Simulation summary

Crystal & Space group & System & Functional & Remark & Isotropic hyperfine parameter a for ²⁷Al [MHz] & ²⁷Al anisotropic hyperfine constant b (A∥ = a + 2b) [MHz] \\
\hline
α-Al2O3 & R-3c & vacancy of O next to a vacancy of O, charge -1, spin 1/2, about Ci symmetry, nucleus: Al with 5 O at 1.88 to 1.98 Å, 2.86 Å from the atom with the most spin, mean of 2 alike & DD-PBE0 on HSE06 geometries & the isotropic part lacks core polarization & 41.5 & 2.28 \\
aluminium nitride & - & antisite N on the Al sublattice, charge +1, spin 1/2, about Cs symmetry, nucleus: Al with 4 N at 1.86 to 2.11 Å, 3.12 Å from the atom with the most spin & HSE06 & the isotropic part lacks core polarization & 23.9 & 3.18 \\
zinc(II) oxide & - & defect pair of a Zn vacancy and substitutional Al on the Zn site, charge 0, spin 1/2, about C1 symmetry, nucleus: Al with 4 O at 1.73 to 1.80 Å, part of the defect, 5.26 Å from the atom with the most spin & DD-PBE0 on HSE06 geometries & the isotropic part lacks core polarization & -0.17 & 0.13 \\
monoclinic ZrO2 & P21/c & Al on Zr's site, charge +1, spin 1, about C1 symmetry, nucleus: Al with 6 O at 1.85 to 2.10 Å, part of the defect, 2.1 Å from the atom with the most spin & r2SCAN on HSE06 geometries & a lower, rearranged state exists; the isotropic part lacks core polarization & -7.54 & 0.34 \\